Calculated properties

r²SCAN run on γ-Ni31Si12, (10-12) surface plane, spin polarisation off finished: γ_surf = 2.2 J m⁻²
r²SCAN+rVV10 run on K2Pb2O3 (#199), (100) surface plane finished: γ_surf = 0.6 J m⁻²